compound; system; functional; remark; result
amorphous In-Ga-O with In:Ga = 1:5; "O atom (bonded to 3 Ga; 3.75 Å from the defect) at an O vacancy (charge +2; the missing O was bonded to 3 Ga; nearest metals Ga at 2.1 Å, Ga at 2.3 Å, Ga at 2.7 Å, Ga at 2.7 Å and Ga at 3.8 Å)"; LAK on r2SCAN geometries; "such values missed their lab check; a learned potential made the glass"; quadrupole coupling C_Q of ¹⁷O 3.62 MHz
amorphous In-Zn oxide (In:Zn = 2:1); "O atom (bonded to 2 In and 2 Zn; 3.66 Å from the defect) at interstitial H (charge +1; as a hydroxyl; nearest metals Zn at 2.4 Å, In at 2.5 Å, Zn at 2.5 Å, In at 2.9 Å and Zn at 3.1 Å)"; r2SCAN meta-GGA; "such values missed their lab check; a learned potential made the glass"; "quadrupole coupling C_Q of ¹⁷O 2.44 MHz; field-gradient asymmetry η 0.12"
amorphous Ga2O3; "O atom (bonded to 3 Ga; 2.42 Å from the defect) at an O vacancy with one H 2.9 Å away (charge -1; as H on metal; the missing O was bonded to 3 Ga; the metals nearest to the vacant site are Ga at 1.3 Å, Ga at 1.6 Å, Ga at 2.6 Å, Ga at 3.5 Å and Ga at 3.5 Å)"; LAK on r2SCAN geometries; "such values missed their lab check; a learned potential made the glass; metals trap two of the electrons"; quadrupole coupling C_Q of ¹⁷O 5.52 MHz
amorphous In-Ga-O with In:Ga = 3:1; "O atom (bonded to 4 In; 3.43 Å from the defect) at an O vacancy (charge +2; the missing O was bonded to 4 In; nearest metals In at 2.1 Å, In at 2.2 Å, In at 2.4 Å, In at 2.6 Å and In at 3.5 Å)"; LAK on r2SCAN geometries; "such values missed their lab check; a learned potential made the glass; the structure isn't a minimum in HSE06"; quadrupole coupling C_Q of ¹⁷O -2.30 MHz
amorphous In-Ga-Zn oxide (In:Ga:Zn = 2:1:3); "O atom (of a hydroxyl; neighbours Ga at 1.88 Å (which has 3 O), Ga at 1.96 Å (5 O); H at 0.987 Å; 0.99 Å from the defect) at interstitial H (charge -1; as a hydroxyl; nearest metals Zn at 2.4 Å, Ga at 2.5 Å, Ga at 2.5 Å, Ga at 2.6 Å and Zn at 3.3 Å)"; LAK on r2SCAN geometries; "such values missed their lab check; a learned potential made the glass; metals trap two of the electrons, and in HSE06 such forms are almost never as stable as charge +1; includes a lasting rearrangement of the glass"; "quadrupole coupling C_Q of ¹⁷O 6.77 MHz; field-gradient asymmetry η 0.57"
amorphous 3:2:1 indium-gallium-zinc oxide; O atom (bonded to 1 In and 2 Ga at 1.82 to 2.25 Å), quenched sample no. 5, free of defects; HSE06 on r2SCAN geometries; "such values missed their lab check; a learned potential made the glass"; quadrupole coupling C_Q of ¹⁷O 5.63 MHz
amorphous In-Ga-Zn oxide (In:Ga:Zn = 4:1:1); "O atom (bonded to 4 In; 3.87 Å from the defect) at interstitial H (charge -1; as a hydroxyl; nearest metals In at 2.6 Å, In at 2.7 Å, In at 2.7 Å, In at 2.7 Å and In at 2.7 Å)"; LAK on r2SCAN geometries; "such values missed their lab check; a learned potential made the glass; the structure isn't a minimum in HSE06; it may ionize in a larger cell; metals trap two of the electrons, and in HSE06 such forms are almost never as stable as charge +1"; quadrupole coupling C_Q of ¹⁷O -3.27 MHz
amorphous In-Ga-O with In:Ga = 1:2; "O atom (bonded to 3 In and 1 Ga; 3.12 Å from the defect) at an O vacancy (charge +2; the missing O was bonded to 2 In and 1 Ga; nearest metals In at 1.6 Å, Ga at 2.6 Å, In at 2.6 Å, Ga at 3.1 Å and Ga at 3.6 Å)"; r2SCAN meta-GGA; "such values missed their lab check; a learned potential made the glass; includes a lasting rearrangement of the glass"; "quadrupole coupling C_Q of ¹⁷O -2.67 MHz; field-gradient asymmetry η 0.78"
amorphous In-Ga-O with In:Ga = 2:1; "O atom (bonded to 3 In and 1 Ga; 3.99 Å from the defect) at interstitial H (charge -1; as a hydroxyl; nearest metals In at 2.8 Å, In at 2.9 Å, Ga at 2.9 Å, In at 3.0 Å and In at 3.1 Å)"; r2SCAN meta-GGA; "such values missed their lab check; a learned potential made the glass; metals trap two of the electrons, and in HSE06 such forms are almost never as stable as charge +1; includes a lasting rearrangement of the glass"; "quadrupole coupling C_Q of ¹⁷O 3.20 MHz; field-gradient asymmetry η 0.46"
amorphous Ga-Zn oxide (Ga:Zn = 5:1); "O atom (neighbours Ga at 1.81 Å (which has 4 O), Ga at 1.82 Å (4 O), Zn at 2.07 Å (4 O); 3.41 Å from the defect) at an O vacancy (charge 0; the missing O was bonded to 2 Ga and 1 Zn; nearest metals Ga at 1.2 Å, Ga at 1.6 Å, Zn at 2.5 Å, Ga at 3.1 Å and Ga at 3.3 Å)"; LAK on r2SCAN geometries; "such values missed their lab check; a learned potential made the glass"; "quadrupole coupling C_Q of ¹⁷O -5.25 MHz; field-gradient asymmetry η 0.63"
non-crystalline InGaZnO4; "O atom (bonded to 1 In and 2 Zn; to 1 In and 3 Zn without the defect; 2.93 Å from the defect) at an O vacancy with one H 2.2 Å away (charge -1; as H on metal; the missing O was bonded to 1 Ga and 2 Zn; the metals nearest to the vacant site are Zn at 1.6 Å, Ga at 1.7 Å, Zn at 1.7 Å, Zn at 2.7 Å and Zn at 3.3 Å)"; HSE06 on r2SCAN geometries; "such values missed their lab check; a learned potential made the glass; it may ionize in a larger cell; metals trap two of the electrons, and in HSE06 such forms are almost never as stable as charge +1"; quadrupole coupling C_Q of ¹⁷O 5.51 MHz
amorphous In-Ga-Zn oxide (In:Ga:Zn = 1:3:6); "O atom (bonded to 2 Ga and 1 Zn; 2.61 Å from the defect) at an O vacancy (charge +2; the missing O was bonded to 2 Ga and 1 Zn; nearest metals Ga at 2.0 Å, Zn at 2.5 Å, Zn at 3.1 Å, Ga at 3.2 Å and Zn at 3.4 Å)"; LAK on r2SCAN geometries; "such values missed their lab check; a learned potential made the glass; includes a lasting rearrangement of the glass"; quadrupole coupling C_Q of ¹⁷O 4.68 MHz
amorphous In-Zn-O with In:Zn = 1:5; "O atom (bonded to 1 In and 3 Zn; 2.90 Å from the defect) at interstitial H (charge -1; as H on metal; nearest metals Zn at 1.6 Å, Zn at 1.7 Å, Zn at 2.4 Å, Zn at 2.5 Å and In at 3.1 Å)"; r2SCAN meta-GGA; "such values missed their lab check; a learned potential made the glass; usually not the lowest form at this charge"; "quadrupole coupling C_Q of ¹⁷O -2.14 MHz; field-gradient asymmetry η 0.85"
amorphous Ga-Zn-O with Ga:Zn = 1:1; "O atom (neighbours Ga at 1.81 Å (which has 4 O), Zn at 1.91 Å (4 O), Zn at 1.93 Å (4 O); 3.2 Å from the defect) at an O vacancy holding one H (charge +1; as H on metal; the missing O was bonded to 2 Ga and 1 Zn; nearest metals Ga at 1.8 Å, Ga at 1.9 Å, Zn at 2.6 Å, Zn at 2.9 Å and Ga at 3.3 Å)"; r2SCAN meta-GGA; "such values missed their lab check; a learned potential made the glass"; "quadrupole coupling C_Q of ¹⁷O 5.22 MHz; field-gradient asymmetry η 0.25"
amorphous In-Zn oxide (In:Zn = 1:1); "O atom (bonded to 2 In and 2 Zn; 3.17 Å from the defect) at interstitial H (charge +1; as a hydroxyl; nearest metals In at 2.6 Å, In at 2.6 Å, In at 2.8 Å, Zn at 2.9 Å and Zn at 3.1 Å)"; LAK on r2SCAN geometries; "such values missed their lab check; a learned potential made the glass"; quadrupole coupling C_Q of ¹⁷O -2.53 MHz
amorphous In-Ga-Zn oxide (In:Ga:Zn = 1:1:2); O atom (bonded to 1 In and 3 Zn at 1.97 to 2.25 Å), defect-free, quenched sample 8; r2SCAN meta-GGA; "such values missed their lab check; a learned potential made the glass"; "quadrupole coupling C_Q of ¹⁷O 3.22 MHz; field-gradient asymmetry η 0.76"
amorphous 1:4:1 indium-gallium-zinc oxide; "O atom (bonded to 1 In and 2 Ga; 2.96 Å from the defect) at interstitial H (charge +1; as a hydroxyl; nearest metals Ga at 2.2 Å, Zn at 2.4 Å, Ga at 2.7 Å, In at 2.8 Å and In at 2.9 Å)"; LAK on r2SCAN geometries; "such values missed their lab check; a learned potential made the glass"; quadrupole coupling C_Q of ¹⁷O 4.42 MHz
amorphous Ga-Zn-O with Ga:Zn = 2:1; O atom (bonded to 3 Ga at 1.86 to 1.91 Å), quenched sample no. 3, free of defects; r2SCAN meta-GGA; "such values missed their lab check; a learned potential made the glass"; "quadrupole coupling C_Q of ¹⁷O 5.23 MHz; field-gradient asymmetry η 0.39"
amorphous 2:1:2 indium-gallium-zinc oxide; "O atom (bonded to 2 In and 2 Zn; 3.54 Å from the defect) at an O vacancy with one H 2.2 Å away (charge -1; as H on metal; the missing O was bonded to 3 In and 1 Ga; the metals nearest to the vacant site are Ga at 1.6 Å, In at 2.2 Å, In at 2.5 Å, In at 2.5 Å and Ga at 3.4 Å)"; LAK on r2SCAN geometries; "such values missed their lab check; a learned potential made the glass; it may ionize in a larger cell; metals trap two of the electrons, and in HSE06 such forms are almost never as stable as charge +1; the sign means little, as η is near 1"; quadrupole coupling C_Q of ¹⁷O 2.18 MHz
amorphous In-Ga oxide (In:Ga = 1:1); "O atom (bonded to 1 In and 2 Ga; 1.79 Å from the defect) at an O vacancy with one H 2.4 Å away (charge -1; as H on metal; the missing O was bonded to 1 In and 2 Ga; the metals nearest to the vacant site are Ga at 1.3 Å, In at 1.9 Å, Ga at 2.2 Å, Ga at 3.6 Å and In at 3.6 Å)"; HSE06 on r2SCAN geometries; "such values missed their lab check; a learned potential made the glass; metals trap two of the electrons, and in HSE06 such forms are almost never as stable as charge +1"; quadrupole coupling C_Q of ¹⁷O 5.53 MHz
amorphous Ga-Zn-O with Ga:Zn = 1:5; "O atom (neighbours Ga at 1.87 Å (which has 4 O), Zn at 1.99 Å (4 O), Zn at 2.01 Å (3 O), Zn at 2.05 Å (5 O); 3.15 Å from the defect) at an O vacancy holding one H (charge +1; as H on metal; the missing O was bonded to 2 Ga and 1 Zn; nearest metals Ga at 1.7 Å, Zn at 2.0 Å, Ga at 2.9 Å, Zn at 3.1 Å and Ga at 3.4 Å)"; LAK on r2SCAN geometries; "such values missed their lab check; a learned potential made the glass"; "quadrupole coupling C_Q of ¹⁷O 1.48 MHz; field-gradient asymmetry η 0.08"
amorphous In-Zn-O with In:Zn = 1:3; "O atom (bonded to 1 In and 3 Zn; 3.37 Å from the defect) at an O vacancy (charge 0; the missing O was bonded to 4 Zn; nearest metals Zn at 1.6 Å, Zn at 1.8 Å, Zn at 1.9 Å, Zn at 2.1 Å and Zn at 3.5 Å)"; r2SCAN meta-GGA; "such values missed their lab check; a learned potential made the glass"; "quadrupole coupling C_Q of ¹⁷O 1.99 MHz; field-gradient asymmetry η 0.62"
amorphous In-Ga-Zn oxide (In:Ga:Zn = 2:3:1); "O atom (bonded to 3 In and 1 Zn; 3.74 Å from the defect) at an O vacancy (charge 0; the missing O was bonded to 3 In and 1 Ga; nearest metals In at 1.7 Å, In at 2.3 Å, Ga at 2.5 Å, Ga at 2.8 Å and In at 2.8 Å)"; LAK on r2SCAN geometries; "such values missed their lab check; a learned potential made the glass"; quadrupole coupling C_Q of ¹⁷O 1.33 MHz
amorphous In-Zn oxide (In:Zn = 1:2); "O atom (bonded to 2 In and 2 Zn; 1.56 Å from the defect) at an O vacancy (charge +2; the missing O was bonded to 2 In and 2 Zn; nearest metals Zn at 2.1 Å, Zn at 2.3 Å, In at 2.4 Å, In at 2.4 Å and Zn at 2.8 Å)"; LAK on r2SCAN geometries; "such values missed their lab check; a learned potential made the glass; includes a lasting rearrangement of the glass"; quadrupole coupling C_Q of ¹⁷O 1.45 MHz
amorphous In-Ga-Zn oxide (In:Ga:Zn = 3:1:2); "O atom (bonded to 2 In and 1 Ga; to 2 In, 1 Ga and 1 Zn without the defect; 2.37 Å from the defect) at an O vacancy (charge +2; the missing O was bonded to 2 In and 1 Zn; nearest metals Zn at 2.2 Å, In at 2.3 Å, In at 2.4 Å, Zn at 2.7 Å and In at 3.0 Å)"; r2SCAN meta-GGA; "such values missed their lab check; a learned potential made the glass; includes a lasting rearrangement of the glass"; "quadrupole coupling C_Q of ¹⁷O 6.56 MHz; field-gradient asymmetry η 0.74"
amorphous Ga-Zn-O with Ga:Zn = 1:2; O atom (bonded to 1 Ga and 2 Zn at 1.79 to 1.97 Å), quenched sample no. 5, free of defects; r2SCAN meta-GGA; "such values missed their lab check; a learned potential made the glass"; "quadrupole coupling C_Q of ¹⁷O 5.52 MHz; field-gradient asymmetry η 0.25"
non-crystalline In2O3; "O atom (bonded to 3 In; to 4 In without the defect; 1.66 Å from the defect) at an O vacancy (charge +2; the missing O was bonded to 3 In; nearest metals In at 2.3 Å, In at 2.4 Å, In at 3.3 Å, In at 3.4 Å and In at 4.0 Å)"; r2SCAN meta-GGA; "such values missed their lab check; a learned potential made the glass; includes a lasting rearrangement of the glass"; "quadrupole coupling C_Q of ¹⁷O 5.06 MHz; field-gradient asymmetry η 0.22"
amorphous In-Ga-Zn oxide (In:Ga:Zn = 10:1:1); "O atom (bonded to 3 In; 3.86 Å from the defect) at interstitial H (charge -1; as a hydroxyl; nearest metals Ga at 2.5 Å, In at 2.7 Å, In at 2.9 Å, In at 2.9 Å and In at 2.9 Å)"; r2SCAN meta-GGA; "such values missed their lab check; a learned potential made the glass; metals trap two of the electrons, and in HSE06 such forms are almost never as stable as charge +1; the sign means little, as η is near 1"; "quadrupole coupling C_Q of ¹⁷O 2.88 MHz; field-gradient asymmetry η 0.95"
amorphous 5:1:3 indium-gallium-zinc oxide; "O atom (bonded to 2 In and 1 Zn; 3.90 Å from the defect) at an O vacancy (charge 0; the missing O was bonded to 4 In; nearest metals In at 1.8 Å, In at 1.9 Å, In at 1.9 Å, In at 3.6 Å and In at 3.7 Å)"; r2SCAN meta-GGA; "such values missed their lab check; a learned potential made the glass"; "quadrupole coupling C_Q of ¹⁷O 3.85 MHz; field-gradient asymmetry η 0.31"
amorphous 5:1:6 indium-gallium-zinc oxide; "O atom (bonded to 3 In and 1 Zn; 3.24 Å from the defect) at interstitial H (charge +1; as a hydroxyl; nearest metals In at 2.6 Å, In at 2.6 Å, Zn at 2.7 Å, Zn at 2.7 Å and In at 3.0 Å)"; r2SCAN meta-GGA; "such values missed their lab check; a learned potential made the glass"; "quadrupole coupling C_Q of ¹⁷O 2.89 MHz; field-gradient asymmetry η 0.36"
amorphous 2:1:1 indium-gallium-zinc oxide; O atom (bonded to 1 In and 1 Ga at 1.81 to 2.08 Å), quenched sample no. 8, free of defects; r2SCAN meta-GGA; "such values missed their lab check; a learned potential made the glass; the sign means little, as η is near 1"; "quadrupole coupling C_Q of ¹⁷O 4.15 MHz; field-gradient asymmetry η 1"